Simulation summary

DFT-HSE06 predicts that a complex of C replacing Si and Ge replacing Si in α-quartz SiO2 (space group P3_221) (net spin 1 μB at charge +1 and 0 μB at charge 0) (remark: such energies were too low in their lab check) has a vertical emission energy if radiative (electron capture at charge +1) of 4.09 eV and a vertical photoionization energy (hole release from charge +1) of 3.73 eV.
PBE0-D3(BJ)//ωB97X-D3(BJ) gives the product complex of the gas-phase protolysis Rh(MeCp)(chd) + CH3SH → Rh(CH3S)(chd) + MeCpH (singlet; MeCpH: 1-methylcyclopentadiene, chd: 1,3-cyclohexadiene) (remark: not checked against measurements) an enthalpy at 298 K relative to the separated reactants of 18.3 kJ/mol.